{"formula": "La2Te4SeS", "sg": "Amm2, #38", "case": "300 K", "xc": "r2SCAN+rVV10", "remark": "metallic, and in good metals electrons carry most of the heat; the lattice part leaves out scattering by electrons, so may be too high", "lattice thermal conductivity along the a axis [W m⁻¹ K⁻¹]": 4.9, "κ_lat (b axis) [W m⁻¹ K⁻¹]": 4.5, "c-axis lattice thermal conductivity [W m⁻¹ K⁻¹]": 0.64}
{"formula": "Nd2O2(O2)", "sg": "C2/m, #12", "case": "electron carriers", "xc": "r2SCAN + spin-orbit coupling", "S (300 K, doping 1e+18 cm⁻³) [μV K⁻¹]": -561, "S (300 K, doping 1e+19 cm⁻³) [μV K⁻¹]": -364, "S (300 K, doping 1e+20 cm⁻³) [μV K⁻¹]": -185, "S (300 K, doping 1e+21 cm⁻³) [μV K⁻¹]": -76}
{"formula": "Mg2MnNb2O8", "sg": "C2/c, #15", "case": "300 K", "xc": "r2SCAN+U", "lattice contribution to the thermal conductivity along a within one grain of size 100 nm [W m⁻¹ K⁻¹]": 2.9, "single-grain lattice thermal conductivity κ_l (b axis, 100 nm grain) [W m⁻¹ K⁻¹]": 3.4, "lattice thermal conductivity along the c axis within a single 100 nm grain [W m⁻¹ K⁻¹]": 4.6}
{"formula": "Rb2HfF6", "sg": "P-3m1, #164", "xc": "r2SCAN", "wavenumber ν̃ of the most intense IR line [1/cm]": 478, "maximum IR mode intensity [km/mol]": 816, "total IR intensity [km/mol]": 1814, "wavenumber of the highest-lying longitudinal polar phonon [1/cm]": 546}